Calculated properties

Within r2SCAN on r2SCAN+rVV10 geometries, a surface O atom (bonded to Ga and In, and to Ta of the adsorbate; 0.4 Å below the adsorbate-free surface's top heavy atom) beside the adsorbed product of the step O-H* + Ta(NtBu)(NEt2)3 → O-Ta(NtBu)(NEt2)2* + HNEt2 on amorphous InGaZnO4 surface at a coverage of 6.9 OH per nm² (coverage 0.86 per nm²) (remark: one small patch, and a learned potential made the glass; the surface is metastable, as it has a lower form; the product may have lower forms) is found to have a ground-state Bader charge of O of -1.27 e and a Q_Bader of O (final state, incl. core-hole charge) of -0.78 e.

A gold-for-boron substitution (Au_{B}) in cubic BAs was studied in DFT-HSE06 (remark: spin-orbit coupling matters here, and is left out; less sure for a partly filled d or f shell), where its trap level Et − Ev (0/1+) equals 0.36 eV, its trap depth Ec − Et (0/1+) equals 1.46 eV, its trap level Et − Ev (1-/0) equals 0.92 eV and its trap depth Ec − Et (1-/0) equals 0.91 eV.

an O vacancy near the interface of amorphous HfO2 on amorphous Al2O3 (0.9 Å into the amorphous Al2O3 from interface 1) was studied in HISS (remark: one site in one model; a metastable level in HSE06; a lower structure may be missing; the same calculation in HSE06 missed its lab check), where its Et − Ev (+2/+1), a-HfO2 equals 4.61 eV.

solid (C5H4tBu)2WCl2 (molecular crystal, space group P21, hypothetical packing copied from the Mo analogue) was studied in rev-vdW-DF2, where its mean r(W–Cl) equals 2.490 angstrom, its mean r(W–C) equals 2.325 angstrom, its nearest Cl–H distance between neighboring molecules equals 2.46 angstrom, its nearest C–H distance between neighboring molecules equals 2.67 angstrom and its min. intermol. H-H dist. equals 2.17 angstrom.

Within G₀W₀@r2SCAN + r2SCAN relaxation energies, Ir on B's site in Al7BN8 (Cm) (an ordered alloy) (remark: spin-orbit coupling matters here, and is left out; less sure for a partly filled d or f shell; a charge may not be stable; an unsure finite-size correction; the carriers may be the host's own; the host's gap may be too narrow; not converged with the cell's size; not checked against measurements) is found to have a trap level Et − Ev (4-/3-) of 5.26 eV.

Ge–N bond breaking by HF2⁻(aq) in the GeF3-NHGe(OH)3 cluster model of an oxidized Ge nitride surface (3 further explicit waters, etchant at 1 mol/L, associative path) was studied in r2SCAN-D4/SMD//B3LYP-D4 (remark: this method missed its lab check; in ωB97M-V/SMD it lies below a neighboring minimum, so is no barrier from that side), where its Gibbs free energy of TS2 (3 H transfers) relative to the separated reactants at 25 °C equals -45.5 kJ mol⁻¹.

Within DFT-r2SCAN, Os (P63/mmc) (in tension along [2-1-10], other stresses relaxed) is found to have an ε_trans (⊥ load, ⊥ [0001]) at ε_axial = +1% of -0.2 %, an ε_trans (⊥ load, ⊥ [0001]) at ε_axial = +2.5% of -0.6 %, an ε_trans (⊥ load, ⊥ [0001]) at ε_axial = +5% of -1.2 %, an ε_trans (⊥ load, ⊥ [0001]) at ε_axial = +7.5% of -1.8 %, an ε_trans (⊥ load, ⊥ [0001]) at ε_axial = +10% of -2.5 % and an ε_trans (⊥ load, ⊥ [0001]) at ε_axial = +12.5% of -3.2 %.

An O atom (in O3Ru; bonded to Ru, and to 2 Al of the surface; one of 2 alike) of reacted RuO4 (split into O3Ru (on Al) and O (on Al)) on Al(111) (clean surface) (coverage 0.91 per nm²) was studied in RPBE ΔSCF on r2SCAN+rVV10 geometries (remark: not checked against measurements; other products may be lower), where its O 1s binding energy shift relative to O bonded to Ru in gas-phase RuO4 (work function of the adsorbate-free surface added) equals -4.48 eV.

An O atom (bonded to 3 In and 1 Zn at 2.10 to 2.23 Å) in amorphous 4:1:1 indium-gallium-zinc oxide (defect-free, quenched sample 5) was studied in HSE06 on r2SCAN geometries (remark: such values missed their lab check; a learned potential made the glass), where its ¹⁷O quadrupole coupling C_Q (eQV_zz/h) equals -2.85 MHz.

A surface Hf atom (bonded to 6 O, and to N of the adsorbate; 1.1 Å below the adsorbate-free surface's top heavy atom) beside intact adsorbed pyridine on hydroxylated m-HfO2(001) at a bridging OH coverage of 7.6 nm⁻² (coverage 0.95 per nm²) was studied in PBEsol ΔSCF on r2SCAN+rVV10 geometries (remark: its lab check passed, but had no case like this; its calibration, in a metal, may not carry over; less sure for a transition metal in a compound), where its Hf 4f7/2 core-level binding energy (CLBE, from the surface's pre-adsorption vacuum level, aligned to one measured peak) equals 20.94 eV.

Within r2SCAN+rVV10, (0001)-oriented wurtzite Al0.86Sc0.14N between shorted (111)-oriented tantalum electrodes (8 cation planes thick, ordered alloy with zigzag chains of the rarer cation, bcc Ta strained to fit the film, abrupt single-domain model, planes counted from the interface that the polarization points away from) (remark: not checked against measurements; an electrode reconstructed) is found to have a DOS at the Fermi level in cation layer 7 of 0.0055 per eV per cation and a DOS at the Fermi level in cation layer 8 of 0.041 per eV per cation.

the Ru-doped Σ3 (112)[1-10] symmetric tilt grain boundary of fcc Rh (substituting for Rh, 2.83 solute atoms per nm²) was studied in PBEsol + Landauer transport (remark: the same calculation in r2SCAN missed its lab check on pure metals' clean boundaries; the solute hardly binds there; the solute's site lies off the boundary plane; may not be converged), where its impurity-induced excess boundary resistance (resistance × area) equals 0.027 fΩ m², its Sharvin-corrected specific resistance equals 0.412 fΩ m², its 1 − T̄ (T̄ = mean electron transmission probability) equals 48.7 % and its Landauer conductance per unit cross-sectional area equals 1.181 ×10¹⁵ S/m².

Within PBE0-D3(BJ)/SMD//B3LYP-D4, the aqueous cleavage of the Si-O bond of Si(CH3)(OH)2-OSiH3 (a cluster model of a low-k organosilicate) by water (2 further explicit waters, in pure water, associative path) (remark: this method missed its lab check; in ωB97M-V/SMD it lies below a neighboring minimum, so is no barrier from that side) is found to have a relative Gibbs energy of TS2 (hydrogen transfer, 25 °C, separated reactants as zero) of 102.4 kJ mol⁻¹.

Within RPBE//r2SCAN+rVV10, the reaction AsH3(g) → AsH2* + H* (dissociative adsorption; AsH2 goes to the Ga atom and H to the Sb atom) at two bonded surface atoms (bare Ga and bare Sb) on clean GaSb (110) (1.58 nm² cell) (remark: not checked against measurements) is found to have a ΔE_ads before reaction (negative if bound) of -0.04 eV and an energy change on going from the separated reactants to the product of 0.35 eV.

the aqueous cleavage of the Si-O bond of Si(OH)3-OGe(OH)3 (a cluster model of SiGe's oxide) by HF with HCl (3 further explicit waters, etchant at 1 mol/L, its parts already together, associative path) was studied in LC-ωPBE-D3(BJ)/SMD//B3LYP-D4 (remark: this method missed its lab check; the change with temperature is unreliable), where its log₁₀(k_TST/s⁻¹) per bond (80 °C, [preassociated etchant] = 1 M) equals 2.2.

the vapor-phase ligand metathesis of WH2F4 with BH3 giving WH3F3 and BH2F was studied in ωB97M-V//ωB97X-D3(BJ) (remark: not checked against measurements), where its molar reaction enthalpy ΔrH at T = 298 K equals -68.3 kJ mol⁻¹, its Gibbs free energy of reaction at 100 °C and 1 bar equals -78.9 kJ mol⁻¹, its Gibbs free energy of reaction at 200 °C and 1 bar equals -81.6 kJ mol⁻¹, its Gibbs free energy of reaction at 300 °C and 1 bar equals -84.3 kJ mol⁻¹ and its Gibbs free energy of reaction at 400 °C and 1 bar equals -86.9 kJ mol⁻¹.

The reaction OH* + H2S → SH* + H2O (surface group's replacement) on hydroxylated β-Ga2O3(010), with 5.8 terminal OH and 5.8 bridging OH per nm² (1.37 nm² cell) was studied in transition-state theory on rev-vdW-DF2//r2SCAN+rVV10 (remark: not checked against measurements; the barrier may be largely the molecule's release from another site; the products lie above the transition state), where its log10(k/s⁻¹) from the adsorbed state at 300 °C equals 10.1 and its log10(k/s⁻¹) from the adsorbed state at 400 °C equals 10.5.

a MoSSe homobilayer with atomic sequence S-Mo-Se-Se-Mo-S from the bottom, on the sliding pathway from AbA BcB to AbA CaC (under a vertical pressure of 4 GPa, sites lettered from the bottom, anions in capitals) was studied in r2SCAN+rVV10 (remark: not checked against measurements), where its lattice constant (fixed at the monolayer value) equals 3.236 angstrom, its unsigned potential step across a free-standing MoSSe layer on this lattice equals 0.741 V, its Δ(V_vac,top − V_vac,bottom) equals 152.5 mV, its switchable out-of-plane polarization P_2D (half the absolute change in dipole per area) equals 0.675 pC/m, its interlayer sliding barrier equals 35.11 meV per unit cell and its area-normalised energy barrier to interlayer sliding equals 3.873 meV Å⁻².

the gas-phase oxidative addition NbHCp2 + Si2H6 → NbH(SiH3)2Cp2 was studied in ωB97M-V on a saddle from the learned potential OrbMol-v2 (remark: not checked against measurements; DFT didn't confirm this saddle), where its triplet-path TS energy relative to the isolated reactants (electronic, no ZPE) equals 91.0 kJ mol⁻¹.

Within optB86b-vdW on r2SCAN geometries, Ni on Si's site in RuSi (Pm-3m) (rich limits set by the pure elements or spontaneous vacancies, ignoring other compounds) (remark: not checked against measurements; may not be converged with the cell's size) is found to have a Ni impurity formation energy in the Ru-rich limit, referenced to bulk Ni of 0.25 eV and a Ni impurity formation energy in the Si-rich limit, referenced to bulk Ni of 0.85 eV.

Within r2SCAN with HSE06 band edges, a nickel-for-yttrium substitution (Ni_{Y}) in rhombohedral YOF (R-3m) (remark: less sure for a partly filled d or f shell; the host's gap may be too narrow; this method missed its lab check) is found to have a trap level Et − Ev (1-/0) of 2.37 eV, a trap depth Ec − Et (1-/0) of 4.27 eV, a trap level Et − Ev (2-/1-) of 4.50 eV and a trap depth Ec − Et (2-/1-) of 2.14 eV.

Within HSE06 + transition-state theory with a kT/h prefactor, a Si dangling bond back-bonded to three O atoms near the interface of SiO2 on Si0.75Ge0.25(001) strained to Si (3.6 Å into the amorphous SiO2 from interface 2, total charge +1, reaction: Si-H → bare Si + H on a nearby anion) (remark: one path at one site in one model; a carrier stays in the bands, so the reacting atoms have another charge; this method missed its lab check) is found to have a log10(k_forward [s⁻¹]), ZPE included, at 125 °C of -33.5, a log10(k_forward [s⁻¹]), ZPE included, at 400 °C of -14.3, a base-10 logarithm of the reverse rate constant (s⁻¹) including zero-point energy at 125 °C of -0.8 and a base-10 logarithm of the reverse rate constant (s⁻¹) including zero-point energy at 400 °C of 5.0.

Within r2SCAN + Kubo-Greenwood on PBEsol geometries, randomly placed W atoms on Ru sites in Ru (P63/mmc) (6.2 per 100 lattice sites, atoms at rest, averaged over directions) is found to have a ρ0 of 9.8 uOhm cm and a ratio of residual resistivity ρ0 to defect content of 1.6 μΩ cm per % of sites.

the reaction 3 MoO2Cl2(g) + 4 NH3(g) → Mo(s) + 2 MoOCl3(g) + 2 H2(g) + 2 N2(g) + 4 H2O(g) was studied in r2SCAN+rVV10//rev-vdW-DF2 (remark: this method missed its lab check, putting depositions too far uphill), where its electronic energy of reaction equals 3.99 eV, its reaction Gibbs energy at 200 °C with all gaseous species at partial pressures of 1 bar equals 1.38 eV, its reaction Gibbs energy at 300 °C with all gaseous species at partial pressures of 1 bar equals 0.94 eV and its reaction Gibbs energy at 400 °C with all gaseous species at partial pressures of 1 bar equals 0.49 eV.

the reaction CCC* → C2* + C* on Ni(111) was studied in harmonic transition-state theory on optB88-vdW//rev-vdW-DF2 (remark: the same calculation in rev-vdW-DF2 missed its lab check on barriers; the surface itself rearranges; a lower minimum than the products' lies just after the saddle), where its log10 of the reverse reaction rate per site in s⁻¹ at unit coverages and 300 °C equals 3.0.

A lithium-for-gallium substitution complexed with a scandium-for-gallium substitution (Li_{Ga}–Sc_{Ga}) in wurtzite GaN (charge 0, spin 1, about Cs symmetry, nucleus: Sc with 4 N at 2.02 to 2.11 Å, part of the defect, 4.61 Å from the atom with the most spin) was studied in PBEsol on HSE06 geometries (remark: not checked against measurements; the sign means little, as η is near 1), where its nuclear quadrupole coupling constant of ⁴⁵Sc equals -10.2 MHz.

Within LAK on r2SCAN geometries, an O atom (bonded to 2 In and 2 Zn; 3.97 Å from the defect) at an O vacancy (charge 0; the missing O was bonded to 2 In, 1 Ga and 1 Zn; nearest metals In at 1.9 Å, Ga at 2.2 Å, Zn at 2.4 Å, In at 2.8 Å and Ga at 3.5 Å) in amorphous 2:3:1 indium-gallium-zinc oxide (remark: such values missed their lab check; a learned potential made the glass) is found to have a ¹⁷O quadrupole coupling C_Q (eQV_zz/h) of 2.06 MHz.

Within DD-r2SCAN, an aluminum-for-zinc substitution complexed with a sodium-for-zinc substitution (Al_{Zn}–Na_{Zn}) in wurtzite ZnO (in its lowest form at each charge) (remark: not checked against measurements) is found to have a relaxation volume of the defect with charge 0 of 1.1 Å^3, a strain derivative of the formation energy in charge state 0 under tensile biaxial strain in the (001) plane of -34 meV/%, a strain sensitivity of the defect formation energy under [100] uniaxial tensile stress, signed minimum over orientations (q = 0) of -20 meV/% and a maximum ∂E_form/∂ε over orientations, uniaxial tension along [100] with lateral relaxation, charge state 0 of -3 meV/%.

Within ωB97M-V/SMD//B3LYP-D4, the sixth transition state in the aqueous cleavage of the Si-N bond of Si(OSiH3)(NH2)2-NHSiH3 (a cluster model of silicon oxynitride) by water (helped by NH3) (3 further explicit waters, etchant at 1 mol/L, associative path; at this point: Si-N breaks) is found to have a Wiberg bond order (WBO) of the silicon–nitrogen bond to the leaving group of 0.20, an intrinsic atomic orbital (IAO) charge on the Si center of 1.77 e and an IAO charge on the leaving N of -0.97 e.

Within DFT-HSE06, a gold-for-aluminum substitution (Au_{Al}) in wurtzite AlN (charge +2, spin 1, about C3v symmetry, nucleus: Au with 4 N at 2.07 to 2.10 Å, part of the defect, 2.09 Å from the atom with the most spin) is found to have a net unpaired spin inside the atomic Voronoi polyhedron of 0.406 electrons, a s-projected spin magnetization within the atom's PAW sphere of -0.020 electrons, a PAW-sphere p spin population of the atom of 0.116 electrons and a d contribution to the site's PAW-sphere spin magnetisation of 0.300 electrons.

Within DD-PBE0 on HSE06 geometries, a fluorine-for-oxygen substitution complexed with a nitrogen-for-oxygen substitution (F_{O}–N_{O}) in zircon (ZrSiO4) (charge -1, spin 1/2, about Cs symmetry, nucleus: O with 1 Si at 1.61 Å and 2 Zr at 2.15 to 2.18 Å, 2.15 Å from the atom with the most spin) (remark: this charge is never the stable one; the sign means little, as η is near 1) is found to have an eQV_zz/h at the ¹⁷O nucleus of -2.83 MHz.

Y on Al's site next to interstitial O in α-Al2O3 (R-3c) (charge +1, spin 1/2, about C1 symmetry, nucleus: O with 1 O at 1.32 Å, 2 Al at 1.90 to 2.09 Å and 1 Y at 2.44 Å, 1.32 Å from the atom with the most spin) was studied in DFT-HSE06, where its isotropic hyperfine interaction with the oxygen-17 nucleus equals -24.8 MHz, its uniaxial hyperfine constant b of the oxygen-17 nucleus (A∥ = a + 2b) equals -54.4 MHz, its eQV_zz/h at the ¹⁷O nucleus equals -14.7 MHz, its EFG asymmetry parameter η equals 0.68, its net unpaired spin inside the atomic Voronoi polyhedron equals 0.281 electrons and its s-projected spin magnetization within the atom's PAW sphere equals 0.005 electrons.